DFT results

Within r²SCAN on r²SCAN+rVV10 geometries, a free-standing (100) film of 8 cation layers cut from anatase (I41/amd) TiO2 (2×1 cell, with 4 × (O replaced by NH) on each face per 72 Å² cell) (remark: not checked against measurements; these methods wrongly put other TiO2 phases below rutile) is found to have an energy relative to the bulk rutile (P42/mnm) phase and free NH3 and H2O at 0 K of 417.6 meV per cation and an excess energy of the underlying bulk polymorph over bulk rutile (P42/mnm) of -42.5 meV per cation.